Relaxed structures from a DFT study of interstitial Au in Ga3AlAs4 (P-43m)

They can include metastable forms and reference structures, such as a clean host or a free molecule. Learned potentials proposed many of the starting structures, and made any amorphous part.

A periodic cell (Al6As24AuGa18, charge +3), relaxed in r2SCAN with forces of up to 0.10 eV/Å left:
49
Lattice="-5.6712 -5.6712 5.6712 -5.6712 5.6712 5.6712 -5.6712 0 -11.3425" pbc="T T T"
As -7.084 1.398 -7.099
Ga -8.458 -2.729 -5.869
Al -5.613 0.046 -5.701
Ga -8.517 2.786 -5.692
As -10.245 -4.017 -4.516
As -7.08 -1.334 -4.253
As -9.919 1.415 -4.259
As -12.762 4.243 -4.246
Au -8.072 -3.73 -3.425
Ga -2.773 -0.002 -2.857
Ga -11.341 2.801 -2.874
Ga -11.459 -2.728 -2.814
Ga -8.524 0.036 -2.804
Ga -5.62 2.762 -2.828
As -12.761 1.4 -1.459
As -9.934 -1.401 -1.414
As -4.196 -1.332 -1.389
As -7.075 1.42 -1.411
As -9.959 4.168 -1.351
As -6.922 -4.111 -1.222
Al -11.351 0.02 0.009
Al -5.675 0.02 0.01
Ga -8.472 2.78 0.041
Ga -8.534 -2.759 0.077
As -9.877 -4.274 1.421
As -12.679 -1.527 1.369
As -7.089 -1.361 1.441
As -9.909 1.392 1.431
As -4.236 1.427 1.408
As -7.068 4.214 1.434
Ga -5.691 -2.819 2.81
Ga -2.813 0.028 2.787
Ga -5.648 2.799 2.837
Ga -8.496 0.012 2.867
Ga -11.174 2.878 2.861
Ga -13.993 -0.395 3.009
As -7.077 -4.23 4.225
As -9.889 -1.455 4.227
As -4.316 -1.331 4.197
As -4.227 4.222 4.228
As -7.09 1.433 4.251
Al -5.716 5.557 5.576
Ga -8.493 -2.847 5.656
Al -11.273 -0.134 5.699
Al -5.7 0.027 5.697
Ga -8.507 2.835 5.652
As -7.157 -1.358 7.069
As -9.947 1.463 7.066
Ga -8.567 0.023 8.485

A periodic cell (Al6As24AuGa18, charge +3, atomic moments summing to 1.2 μB), relaxed in r2SCAN with forces of up to 0.13 eV/Å left:
49
Lattice="-5.6712 -5.6712 5.6712 -5.6712 5.6712 5.6712 -5.6712 0 -11.3425" pbc="T T T"
As -7.107 1.412 -7.092
Ga -8.545 -2.833 -5.754
Al -5.588 0.071 -5.756
Ga -8.525 2.83 -5.683
As -10.025 -4.328 -4.353
As -7.024 -1.363 -4.313
As -9.938 1.422 -4.268
As -4.25 1.417 -4.242
Ga -11.432 -2.836 -2.876
Ga -11.347 2.832 -2.851
Au -8.518 -2.898 -2.816
Ga -2.821 0.01 -2.837
Ga -8.507 0.065 -2.838
Ga -5.66 2.833 -2.822
As -4.231 -1.372 -1.399
As -10.001 -1.346 -1.351
As -12.763 1.418 -1.435
As -7.073 1.42 -1.409
As -9.924 4.22 -1.417
Al -5.647 0.021 0.012
Ga -8.488 2.831 0.004
Ga -8.465 -2.835 0.072
Al -11.437 0.079 0.098
As -12.767 -1.456 1.422
As -7.062 -1.378 1.422
As -1.441 -1.43 1.432
As -9.897 1.413 1.421
As -4.242 1.438 1.418
As -7.105 4.24 1.442
Ga -5.666 -2.829 2.832
Ga -14.178 -0.069 2.836
Ga -8.491 0.001 2.846
Ga -2.846 0.003 2.819
Ga -5.668 2.812 2.833
Ga -11.248 2.837 2.87
As -7.093 -4.219 4.236
As -9.9 -1.427 4.238
As -4.278 -1.372 4.244
As -7.093 1.435 4.247
As -12.645 1.338 4.345
Al -5.787 5.555 5.554
Ga -8.498 -2.847 5.677
Al -5.693 0.02 5.658
Ga -8.511 2.823 5.653
Al -11.227 -0.119 5.791
As -7.107 -1.377 7.067
As -9.912 1.45 7.102
Ga -8.517 0.006 8.504
As -9.908 -1.428 9.901

A periodic cell (Al6As24AuGa18, charge +1), relaxed in r2SCAN with forces of up to 0.13 eV/Å left:
49
Lattice="-5.6712 -5.6712 5.6712 -5.6712 5.6712 5.6712 -5.6712 0 -11.3425" pbc="T T T"
As -7.085 1.38 -7.099
Ga -8.553 -2.696 -5.726
Al -11.345 -0.003 -5.665
Al -5.662 0.011 -5.658
Ga -8.495 2.785 -5.686
As -7.063 -1.416 -4.26
As -9.909 1.391 -4.258
As -10.122 -4.2 -4.188
As -4.233 1.401 -4.243
Ga -8.457 0.013 -2.853
Ga -11.259 2.921 -2.919
Ga -2.832 -0.039 -2.84
Ga -11.41 -2.727 -2.726
Ga -5.541 2.786 -2.706
As -12.659 1.417 -1.567
As -9.805 -1.454 -1.434
As -15.557 -1.408 -1.398
As -4.256 -1.444 -1.426
As -7.059 1.393 -1.396
As -9.927 4.185 -1.33
Ga -8.457 -2.865 0.045
Al -11.188 -0.067 -0.048
Al -5.645 -0.028 0.009
Ga -8.446 2.79 0.05
Au -13.504 0.674 0.725
As -12.649 -1.598 1.43
As -7.067 -1.421 1.431
As -9.89 1.384 1.431
As -4.244 1.412 1.411
As -7.057 4.237 1.439
Ga -5.683 -2.872 2.819
Ga -8.463 -0.004 2.85
Ga -2.821 -0.004 2.794
Ga -11.335 2.799 2.822
Ga -5.632 2.832 2.856
Ga -14.24 -0.017 3.022
As -7.093 -4.281 4.23
As -4.296 -1.385 4.19
As -9.854 -1.397 4.306
As -12.72 1.402 4.295
As -7.06 1.417 4.26
Ga -8.469 -2.875 5.678
Al -11.322 -0.026 5.698
Ga -8.51 2.806 5.651
Al -5.692 5.662 5.651
As -7.102 4.242 7.048
As -7.089 -1.42 7.076
As -9.924 1.412 7.082
Ga -8.51 -0.006 8.471

A periodic cell (Al6As24AuGa18, charge -1), relaxed in r2SCAN:
49
Lattice="-5.6712 -5.6712 5.6712 -5.6712 5.6712 5.6712 -5.6712 0 -11.3425" pbc="T T T"
Ga -8.472 -0.009 -8.518
As -7.093 1.421 -7.071
Ga -8.505 -2.81 -5.674
Al -5.66 0.008 -5.673
Ga -8.502 2.856 -5.676
As -9.912 1.42 -4.277
As -7.084 -1.391 -4.245
As -12.788 -1.346 -4.221
As -4.185 1.351 -4.237
As -10.037 -4.061 -4.12
Ga -11.256 2.978 -2.961
Ga -5.658 -2.814 -2.835
Ga -8.536 -0.008 -2.829
Ga -2.755 -0.041 -2.829
Ga -11.433 -2.676 -2.71
Ga -5.555 2.651 -2.698
As -12.652 1.594 -1.551
As -9.897 4.322 -1.459
As -7.066 -4.231 -1.416
As -4.227 -1.427 -1.432
As -7.108 1.347 -1.365
As -9.952 -1.349 -1.331
Ga -8.519 -2.839 0.006
Al -5.668 -0.06 -0.003
Al -16.884 0.034 -0.029
Au -14.18 -0.038 0.018
Al -11.467 0.026 0.031
Ga -8.558 2.821 -0.042
As -1.383 -1.35 1.331
As -7.107 -1.426 1.425
As -4.227 1.345 1.361
As -9.975 1.421 1.411
As -7.101 4.192 1.358
As -12.609 -1.595 1.579
Ga -5.77 2.657 2.694
Ga -5.681 -2.815 2.83
Ga -14.135 0.039 2.784
Ga -8.576 -0.032 2.821
As -4.391 4.089 4.093
As -4.254 -1.392 4.239
As -7.144 1.354 4.234
As -7.036 -4.251 4.257
As -9.902 -1.474 4.304
Ga -8.454 -2.851 5.705
Al -11.341 -0.016 5.667
Al -5.675 0.007 5.67
Ga -8.485 2.835 5.658
As -9.945 1.447 7.076
Ga -8.55 0.043 8.543

A periodic cell (Al6As24AuGa18, atomic moments summing to 0.6 μB), relaxed in r2SCAN:
49
Lattice="-5.6712 -5.6712 5.6712 -5.6712 5.6712 5.6712 -5.6712 0 -11.3425" pbc="T T T"
Ga -8.489 -0.014 -8.517
As -7.095 1.407 -7.08
Ga -8.506 -2.801 -5.675
Al -5.668 0.004 -5.668
Ga -8.502 2.829 -5.675
As -9.913 1.41 -4.267
As -4.199 1.367 -4.257
As -7.079 -1.404 -4.248
As -10.02 -4.113 -4.147
Ga -11.258 2.959 -2.951
Ga -5.654 -2.818 -2.837
Ga -8.516 -0.012 -2.835
Ga -2.784 -0.028 -2.828
Ga -11.432 -2.697 -2.715
Ga -5.555 2.67 -2.707
As -12.671 1.539 -1.523
As -7.065 -4.229 -1.417
As -9.928 -1.366 -1.352
As -4.237 -1.418 -1.427
As -7.112 1.364 -1.373
As -9.907 4.299 -1.433
Ga -8.504 -2.837 0.005
Al -16.95 0.027 -0.025
Au -14.182 -0.041 0.021
Al -11.4 0.02 0.026
Al -5.667 -0.041 -0.002
Ga -8.538 2.831 -0.023
As -1.406 -1.371 1.349
As -7.098 -1.417 1.42
As -9.949 1.424 1.414
As -4.223 1.365 1.369
As -7.096 4.228 1.374
As -12.63 -1.552 1.547
Ga -5.772 2.676 2.707
Ga -5.684 -2.818 2.831
Ga -14.143 0.027 2.831
Ga -8.55 -0.023 2.819
As -4.369 4.132 4.122
As -4.258 -1.402 4.24
As -7.06 -4.249 4.252
As -9.908 -1.44 4.291
As -7.133 1.368 4.252
Ga -8.471 -2.842 5.685
Al -11.341 0 5.668
Al -5.667 0.004 5.664
Ga -8.503 2.835 5.658
As -7.104 -1.371 7.095
As -9.947 1.446 7.079
Ga -8.541 0.028 8.498

A periodic cell (Al6As24AuGa18, charge +2, atomic moments summing to 0.6 μB), relaxed in r2SCAN with forces of up to 0.21 eV/Å left:
49
Lattice="-5.6712 -5.6712 5.6712 -5.6712 5.6712 5.6712 -5.6712 0 -11.3425" pbc="T T T"
As -7.1 1.376 -7.094
Ga -8.405 -2.637 -5.808
Al -11.354 -0.001 -5.656
Al -5.66 0.035 -5.652
Ga -8.522 2.779 -5.696
As -10.239 -4.12 -4.333
As -12.759 -1.421 -4.252
As -9.899 1.378 -4.259
As -7.032 -1.402 -4.236
Ga -11.232 2.901 -2.925
Ga -8.464 0.002 -2.841
Ga -2.832 -0.049 -2.848
Ga -11.418 -2.728 -2.702
Ga -5.513 2.76 -2.692
As -12.688 1.422 -1.535
As -15.578 -1.422 -1.411
As -9.846 -1.425 -1.413
As -4.244 -1.429 -1.413
As -7.066 1.399 -1.402
As -9.934 4.214 -1.349
Ga -8.475 -2.851 0.032
Al -11.217 -0.002 -0.013
Al -5.652 -0.022 0.011
Ga -8.452 2.799 0.042
Au -13.704 0.648 0.77
As -9.888 -4.266 1.423
As -12.63 -1.598 1.392
As -7.068 -1.429 1.422
As -9.876 1.401 1.446
As -4.242 1.41 1.409
As -7.058 4.241 1.429
Ga -5.687 -2.872 2.815
Ga -8.455 -0.015 2.845
Ga -2.831 -0.006 2.791
Ga -11.295 2.816 2.838
Ga -5.646 2.819 2.837
Ga -13.956 -0.231 3.112
As -7.123 -4.263 4.212
As -4.303 -1.397 4.207
As -9.854 -1.395 4.303
As -12.682 1.426 4.315
As -7.062 1.412 4.254
Ga -8.508 2.801 5.644
Al -5.765 5.623 5.6
Ga -8.478 -2.862 5.685
Al -11.297 -0.019 5.719
As -9.908 1.425 7.098
As -7.111 4.219 7.08
Ga -8.526 -0.017 8.473

A periodic cell (Al6As24AuGa18, charge +2, atomic moments summing to 0.6 μB), relaxed in r2SCAN:
49
Lattice="-5.6712 -5.6712 5.6712 -5.6712 5.6712 5.6712 -5.6712 0 -11.3425" pbc="T T T"
As -7.073 1.343 -7.119
As -9.898 4.203 -7.091
Ga -8.506 -2.736 -5.735
Al -5.674 -0.024 -5.661
Ga -8.524 2.709 -5.71
As -7.06 -1.458 -4.252
As -9.922 1.315 -4.268
As -4.205 1.338 -4.266
As -10.065 -4.301 -4.204
Ga -11.208 2.897 -2.962
Ga -11.394 -2.789 -2.778
Ga -2.803 -0.089 -2.849
Ga -8.463 -0.038 -2.847
Ga -5.484 2.728 -2.748
As -12.749 1.451 -1.623
As -9.851 -1.495 -1.429
As -4.234 -1.476 -1.437
As -7.045 1.355 -1.426
As -9.932 4.154 -1.339
Al -11.123 0.062 -0.137
Ga -8.461 -2.896 0.033
Al -5.635 -0.07 -0.007
Ga -8.41 2.77 0.015
Au -13.456 0.491 0.61
As -7.056 -1.47 1.407
As -9.851 1.383 1.433
As -4.233 1.364 1.4
As -7.037 4.199 1.418
As -12.813 -1.707 1.561
Ga -5.672 -2.914 2.803
Ga -8.442 -0.064 2.829
Ga -2.829 -0.054 2.803
Ga -11.314 2.779 2.822
Ga -5.635 2.771 2.828
Ga -14.208 -0.05 3.026
As -7.085 -4.315 4.218
As -4.296 -1.446 4.204
As -7.067 1.377 4.238
As -9.847 -1.444 4.278
As -12.711 1.383 4.28
Ga -8.51 2.758 5.635
Al -5.702 5.604 5.629
Ga -8.472 -2.919 5.663
Al -11.318 -0.068 5.666
Al -5.695 -0.051 5.651
As -7.085 -1.472 7.062
As -9.927 1.37 7.055
As -7.111 4.196 7.052
Ga -8.534 -0.07 8.428

A periodic cell (Al6As24AuGa18, charge +2, atomic moments summing to 0.6 μB), relaxed in r2SCAN with forces of up to 0.15 eV/Å left:
49
Lattice="-5.6712 -5.6712 5.6712 -5.6712 5.6712 5.6712 -5.6712 0 -11.3425" pbc="T T T"
As -7.139 1.33 -7.085
Al -5.642 -0.037 -5.7
Ga -8.496 2.833 -5.701
Ga -8.546 -2.784 -5.64
As -9.874 -4.336 -4.319
As -7.056 -1.431 -4.268
As -9.904 1.403 -4.267
As -4.26 1.367 -4.249
Ga -11.563 -3.174 -3.104
Ga -2.827 -0.05 -2.863
Ga -8.361 0.086 -2.869
Ga -11.313 2.859 -2.875
Ga -5.651 -2.822 -2.827
Au -11.637 -0.825 -2.338
As -4.232 -1.428 -1.426
As -12.763 1.488 -1.43
As -6.992 1.472 -1.428
As -9.901 4.232 -1.43
As -9.543 -1.203 -1.145
Al -5.659 -0.029 -0.023
Ga -8.459 2.832 -0.034
Ga -8.409 -2.993 0.091
Al -11.353 0.082 0.121
As -12.753 -1.435 1.406
As -7.06 -1.426 1.416
As -4.276 1.362 1.424
As -9.855 1.465 1.445
As -7.067 4.252 1.383
Ga -11.284 -2.806 2.803
Ga -5.675 -2.844 2.825
Ga -2.851 -0.072 2.804
Ga -14.155 -0.047 2.85
Ga -8.457 -0.009 2.826
Ga -5.667 2.839 2.788
As -7.069 -4.302 4.203
As -9.891 -1.403 4.227
As -4.266 -1.443 4.232
As -12.722 1.387 4.216
As -7.063 1.44 4.214
As -4.249 4.219 4.219
Ga -8.608 -3.013 5.559
Al -5.647 0.025 5.602
Ga -8.483 2.823 5.641
Al -5.671 5.62 5.616
Al -11.315 -0.017 5.655
As -7.24 -1.373 6.878
As -9.943 1.455 7.045
As -7.077 4.24 7.054
Ga -8.613 0.027 8.477

A periodic cell (Al6As24AuGa18, charge +1), relaxed in r2SCAN with forces of up to 0.15 eV/Å left:
49
Lattice="-5.6712 -5.6712 5.6712 -5.6712 5.6712 5.6712 -5.6712 0 -11.3425" pbc="T T T"
As -7.059 -1.412 -9.883
Ga -8.483 -0.003 -8.485
As -9.905 -1.393 -7.064
As -7.089 1.43 -7.084
Ga -8.509 -2.828 -5.678
Al -5.697 -0.003 -5.686
Ga -8.518 2.825 -5.673
Al -11.327 0.003 -5.646
As -9.969 -4.219 -4.286
As -7.109 -1.405 -4.266
As -9.916 1.418 -4.233
As -4.328 1.406 -4.217
Ga -2.754 0.103 -2.923
Ga -11.374 -2.826 -2.841
Ga -8.497 0.005 -2.812
Ga -11.342 2.811 -2.812
As -15.595 -1.402 -1.399
As -9.964 -1.403 -1.433
As -4.072 -1.351 -1.446
As -12.782 1.42 -1.416
As -7.075 1.435 -1.4
As -9.945 4.245 -1.403
Au -6.301 -2.216 -0.605
Ga -8.682 -2.858 0.036
Al -11.381 -0.003 -0.016
Al -0.015 -0.008 0.004
Ga -8.485 2.863 -0.012
Al -5.61 0.129 0.064
As -12.774 -1.423 1.402
As -9.905 1.404 1.36
As -7.071 4.242 1.43
As -4.201 1.467 1.478
As -7.14 -1.348 1.61
Ga -14.313 -0.064 2.721
Ga -11.31 2.813 2.692
Ga -11.371 -2.796 2.862
Ga -5.649 -2.816 2.898
Ga -8.597 0.113 2.938
Ga -5.663 2.852 2.875
As -12.844 1.234 4.198
As -7.079 -4.241 4.275
As -9.928 -1.421 4.281
As -7.065 1.434 4.292
Ga -8.485 -2.817 5.686
Al -11.347 -0.016 5.685
Ga -8.454 2.854 5.714
As -7.093 -1.391 7.095
As -9.947 1.449 7.085
Ga -8.53 0.012 8.502

A periodic cell (Al6As24AuGa18, charge +1), relaxed in r2SCAN with forces of up to 0.24 eV/Å left:
49
Lattice="-5.6712 -5.6712 5.6712 -5.6712 5.6712 5.6712 -5.6712 0 -11.3425" pbc="T T T"
Ga -8.401 0.063 -8.574
As -9.709 -1.359 -7.081
As -7.048 1.416 -7.067
As -9.901 4.235 -7.057
Al -5.659 -0.021 -5.66
Ga -8.465 2.83 -5.656
Ga -8.422 -2.847 -5.612
Al -11.255 0.139 -5.591
Al -11.325 5.622 -5.643
As -9.921 -4.25 -4.251
As -7.025 -1.44 -4.207
As -9.844 1.456 -4.176
As -12.718 4.215 -4.236
As -12.761 -1.362 -4.065
Ga -2.931 -0.076 -2.94
Ga -11.282 -2.835 -2.766
Ga -8.455 -0.033 -2.812
Ga -11.305 2.834 -2.782
Ga -5.685 2.838 -2.842
Ga -14.227 0.077 -2.737
As -9.877 -1.412 -1.379
As -4.242 -1.444 -1.405
As -12.714 1.411 -1.371
As -7.062 1.405 -1.417
As -9.898 4.247 -1.386
Ga -8.484 -2.857 -0.003
Al -11.303 -0.017 0.036
Al -5.67 -0.024 -0.017
Ga -8.485 2.796 -0.001
As -9.945 -4.239 1.401
As -12.752 -1.408 1.422
As -7.08 -1.433 1.4
As -9.881 1.395 1.444
As -7.079 4.222 1.407
As -4.301 1.374 1.468
Ga -5.612 -2.897 2.671
Ga -14.183 -0.005 2.84
Ga -8.464 -0.023 2.861
Ga -11.307 2.79 2.865
Ga -5.669 2.857 2.867
As -7.141 -4.469 4.205
As -9.938 -1.426 4.244
As -12.755 1.401 4.255
As -7.049 1.42 4.273
Au -6.332 -2.172 4.989
Ga -8.681 -2.903 5.703
Al -11.367 -0.028 5.656
Ga -8.468 2.837 5.666
As -9.876 1.369 7.035

A periodic cell (Al6As24AuGa18, atomic moments summing to 0.5 μB), relaxed in r2SCAN:
49
Lattice="-5.6712 -5.6712 5.6712 -5.6712 5.6712 5.6712 -5.6712 0 -11.3425" pbc="T T T"
Al -5.707 -0.014 -11.281
As -7.053 1.438 -7.118
As -9.894 4.151 -7.094
Ga -8.554 -2.864 -5.755
Al -5.668 0.012 -5.693
Ga -8.448 2.811 -5.66
As -7.117 -1.399 -4.31
As -9.906 1.446 -4.256
As -9.912 -4.253 -4.215
Ga -5.686 -2.78 -2.883
Ga -13.998 -0.059 -2.923
Ga -8.49 0.019 -2.863
Ga -2.859 0.02 -2.902
Ga -11.304 -2.822 -2.837
Ga -11.296 2.869 -2.844
As -7.079 -4.204 -1.45
As -4.267 -1.375 -1.472
As -7.082 1.463 -1.468
As -9.916 -1.375 -1.444
As -12.671 1.43 -1.442
As -9.902 4.29 -1.428
Ga -8.527 -2.812 -0.057
Al -5.665 0.056 -0.072
Al -11.296 0.028 0.002
Ga -8.489 2.871 -0.029
As -7.164 -1.302 1.311
As -9.932 -4.219 1.368
As -12.739 -1.379 1.392
As -1.434 -1.424 1.432
As -4.253 1.44 1.367
As -9.917 1.478 1.4
As -7.071 4.284 1.392
Ga -5.749 -2.656 2.706
Ga -11.334 -2.8 2.794
Ga -14.144 0.017 2.839
Ga -8.534 0.063 2.818
Ga -2.821 0.07 2.801
Ga -5.666 2.828 2.789
As -7.197 -4.218 4.228
As -9.943 -1.368 4.209
As -4.26 -1.313 4.201
As -7.088 1.45 4.218
Ga -8.558 -2.78 5.635
Al -11.361 0.031 5.623
Al -5.648 0.078 5.639
Ga -8.48 2.907 5.591
As -9.892 1.466 6.936
As -7.006 -1.462 6.988
Au -10.194 1.164 9.572

A periodic cell (Al6As24AuGa18, atomic moments summing to 0.5 μB), relaxed in r2SCAN:
49
Lattice="-5.6712 -5.6712 5.6712 -5.6712 5.6712 5.6712 -5.6712 0 -11.3425" pbc="T T T"
As -7.09 1.41 -7.114
As -9.921 4.248 -7.086
Ga -8.57 -2.783 -5.749
Al -5.674 0.031 -5.675
Ga -8.522 2.783 -5.692
As -10.001 -4.259 -4.26
As -9.94 1.409 -4.253
As -4.237 1.408 -4.253
As -7.094 -1.342 -4.25
Ga -11.356 2.835 -2.872
Ga -11.376 -2.825 -2.85
Ga -5.595 -2.774 -2.766
Ga -8.519 0.028 -2.819
Ga -2.804 0.015 -2.843
Ga -5.656 2.783 -2.819
As -12.763 1.4 -1.506
As -9.905 -1.456 -1.444
As -4.203 -1.355 -1.372
As -7.086 1.41 -1.396
As -9.976 4.189 -1.364
As -7.099 -4.262 -1.347
Ga -8.508 -2.828 0.027
Al -11.3 -0.049 -0.042
Al -5.668 0.02 0.024
Ga -8.467 2.838 0.019
As -12.758 -1.529 1.414
As -7.073 -1.412 1.416
As -1.422 -1.402 1.406
Au -12.745 1.389 1.418
As -9.84 1.404 1.427
As -4.251 1.441 1.412
As -7.067 4.261 1.431
Ga -5.668 -2.828 2.813
Ga -2.835 0.02 2.803
Ga -5.664 2.841 2.844
Ga -14.257 -0.087 2.898
Ga -8.47 -0.022 2.861
As -7.075 -4.236 4.236
As -9.925 -1.423 4.246
As -4.294 -1.357 4.204
As -7.087 1.433 4.261
Ga -8.508 -2.834 5.65
Al -5.692 5.661 5.64
Al -11.322 -0.014 5.682
Al -5.692 0.016 5.673
Ga -8.494 2.845 5.681
As -7.101 -1.418 7.061
As -9.922 1.426 7.077
Ga -8.532 -0.027 8.472

A periodic cell (Al6As24AuGa18, charge -1), relaxed in r2SCAN with forces of up to 0.19 eV/Å left:
49
Lattice="-5.6712 -5.6712 5.6712 -5.6712 5.6712 5.6712 -5.6712 0 -11.3425" pbc="T T T"
Ga -8.294 -0.207 -8.33
As -9.858 -1.51 -7.014
As -6.983 1.361 -7.013
Al -11.307 -0.026 -5.699
Ga -8.436 2.815 -5.664
Ga -8.427 -2.916 -5.638
Al -5.555 -0.015 -5.614
As -6.994 -1.486 -4.273
As -9.87 1.356 -4.299
As -9.87 -4.287 -4.225
As -12.709 -1.422 -4.237
As -12.63 4.175 -4.234
Ga -8.531 -0.154 -2.942
Ga -11.316 -2.879 -2.824
Ga -14.082 0.011 -2.823
Ga -11.207 2.789 -2.827
Ga -2.839 0.102 -2.719
As -7.141 1.282 -1.548
As -9.891 -1.486 -1.412
As -15.499 -1.403 -1.411
As -4.207 -1.401 -1.373
As -12.658 1.399 -1.414
As -9.835 4.269 -1.418
Ga -8.409 -2.845 0.014
Al -16.947 -0.021 0.015
Al -11.258 -0.019 0.001
Al -5.559 0.113 0.018
Au -5.487 2.817 -0.017
Ga -8.39 2.854 -0.03
As -12.701 -1.406 1.421
As -6.953 -1.398 1.365
As -9.843 1.463 1.361
As -9.86 -4.207 1.461
As -7.115 4.375 1.534
As -3.984 1.215 1.626
Ga -8.298 0.149 2.683
Ga -5.609 -2.85 2.831
Ga -14.106 0.004 2.844
Ga -5.532 2.834 2.792
Ga -11.273 -2.791 2.873
Ga -11.247 2.817 2.863
As -9.683 -1.227 4.082
As -6.977 1.475 4.231
As -7.019 -4.225 4.311
As -12.668 1.393 4.27
Ga -8.502 -2.841 5.712
Al -11.241 -0.068 5.659
Ga -8.445 2.825 5.675
As -9.857 1.395 7.092

A periodic cell (Al6As24AuGa18, charge -1), relaxed in r2SCAN:
49
Lattice="-5.6712 -5.6712 5.6712 -5.6712 5.6712 5.6712 -5.6712 0 -11.3425" pbc="T T T"
As -7.126 1.385 -7.091
Ga -8.578 -2.859 -5.72
Al -5.674 0.01 -5.685
Ga -8.517 2.83 -5.71
As -9.907 1.39 -4.351
As -9.946 -4.291 -4.299
As -7.026 -1.547 -4.342
As -12.769 -1.451 -4.242
As -4.27 1.379 -4.225
Ga -11.358 -2.936 -2.851
Ga -8.387 -0.137 -2.913
Ga -11.44 2.889 -2.916
Ga -2.847 -0.022 -2.817
Ga -5.651 2.818 -2.825
Au -10.008 1.269 -1.573
As -9.938 4.321 -1.454
As -9.921 -1.6 -1.421
As -4.268 -1.423 -1.404
As -12.879 1.387 -1.436
As -7.007 1.376 -1.424
Ga -8.503 -2.954 0.007
Al -11.355 -0.04 0.021
Al -5.658 -0.03 0.034
Ga -8.551 2.769 -0.014
As -12.772 -1.466 1.42
As -7.115 -1.449 1.404
As -1.501 -1.358 1.355
As -4.282 1.422 1.436
As -7.122 4.251 1.418
As -9.929 1.358 1.527
Ga -5.695 -2.849 2.809
Ga -14.177 0.017 2.8
Ga -2.891 0 2.841
Ga -5.71 2.847 2.83
Ga -8.491 -0.049 2.885
Ga -11.324 2.791 2.87
As -7.107 -4.253 4.238
As -4.309 -1.421 4.231
As -12.742 1.37 4.243
As -4.291 4.239 4.234
As -9.926 -1.444 4.285
As -7.096 1.411 4.263
Ga -8.538 2.828 5.65
Al -5.698 5.665 5.626
Ga -8.517 -2.856 5.685
Al -11.354 -0.033 5.681
Al -5.709 -0.027 5.664
As -9.947 1.406 7.061
Ga -8.561 -0.033 8.471

A periodic cell (Al6As24AuGa18, charge +2, atomic moments summing to 0.6 μB), relaxed in r2SCAN with forces of up to 0.12 eV/Å left:
49
Lattice="-5.6712 -5.6712 5.6712 -5.6712 5.6712 5.6712 -5.6712 0 -11.3425" pbc="T T T"
Al -5.702 -0.006 -11.3
As -7.104 -1.424 -9.898
Ga -8.437 0.12 -8.573
As -9.769 -1.489 -7.188
As -7.108 1.387 -6.995
Al -11.075 0.292 -5.894
Ga -8.455 -2.876 -5.604
Al -5.682 -0.05 -5.633
Ga -8.503 2.875 -5.638
As -4.307 1.435 -4.265
As -9.956 -4.251 -4.23
As -7.084 -1.438 -4.211
As -9.892 1.453 -4.188
As -13.084 -1.656 -3.882
Ga -2.944 -0.042 -2.916
Ga -5.736 2.825 -2.853
Ga -8.499 -0.034 -2.812
Ga -11.358 2.858 -2.802
Ga -11.316 -2.895 -2.708
As -7.12 -4.255 -1.408
As -9.934 -1.402 -1.385
As -4.277 -1.421 -1.404
As -12.74 1.408 -1.399
As -7.116 1.415 -1.413
As -9.937 4.252 -1.4
Ga -8.538 -2.854 -0.005
Al -11.342 -0.004 0.033
Al -5.729 -0.031 -0.022
Ga -8.537 2.816 -0.001
As -12.78 -1.39 1.427
As -7.14 -1.419 1.412
As -9.938 1.419 1.435
As -7.13 4.264 1.387
As -4.37 1.389 1.469
Ga -5.712 -2.864 2.732
Ga -8.53 -0.005 2.838
Ga -5.736 2.915 2.838
Ga -14.204 -0.003 2.853
Ga -11.356 2.806 2.866
As -7.147 -4.342 4.226
As -9.994 -1.411 4.219
As -7.127 1.467 4.23
As -4.304 4.252 4.303
Au -6.296 -1.974 5.33
Ga -8.742 -2.956 5.581
Al -11.393 -0.01 5.652
Ga -8.52 2.868 5.686
As -9.948 1.404 7.042
Ga -8.646 0.122 8.623

A periodic cell (Al6As24AuGa18, charge +2, atomic moments summing to 0.6 μB), relaxed in r2SCAN with forces of up to 0.11 eV/Å left:
49
Lattice="-5.6712 -5.6712 5.6712 -5.6712 5.6712 5.6712 -5.6712 0 -11.3425" pbc="T T T"
As -7.158 1.404 -7.123
Ga -8.553 -2.854 -5.762
Ga -8.588 2.807 -5.718
Al -5.865 0.02 -5.609
As -9.988 -4.242 -4.337
As -9.954 1.373 -4.283
As -7.197 -1.476 -4.243
As -4.31 1.393 -4.164
Ga -11.485 2.743 -2.982
Ga -11.376 -2.869 -2.843
Ga -8.563 -0.007 -2.825
Ga -2.837 -0.043 -2.801
Ga -5.737 2.871 -2.762
As -6.905 -4.141 -1.355
As -9.951 -1.453 -1.439
As -4.275 -1.449 -1.404
As -12.802 1.362 -1.437
As -7.118 1.368 -1.424
As -10.225 3.91 -1.216
Au -9.108 -5.286 -0.841
Ga -8.52 -2.75 0.044
Al -11.345 -0.024 -0.041
Al -5.699 -0.035 0
Ga -8.511 2.711 0.067
As -12.746 -1.49 1.347
As -1.49 -1.421 1.373
As -4.291 1.387 1.4
As -7.129 4.219 1.417
As -7.087 -1.426 1.47
As -9.937 1.304 1.454
Ga -13.971 0.182 2.505
Ga -11.267 2.9 2.698
Ga -5.687 -2.892 2.838
Ga -2.893 -0.024 2.814
Ga -5.709 2.786 2.824
Ga -8.512 -0.054 2.901
As -4.295 -1.432 4.219
As -4.301 4.219 4.225
As -7.108 -4.28 4.256
As -9.931 -1.46 4.289
As -7.108 1.388 4.265
Al -5.708 5.618 5.632
Ga -8.521 -2.891 5.685
Al -11.31 -0.053 5.723
Al -5.709 -0.051 5.66
Ga -8.544 2.776 5.66
As -7.111 -1.461 7.084
As -9.926 1.384 7.115
Ga -8.532 -0.067 8.498
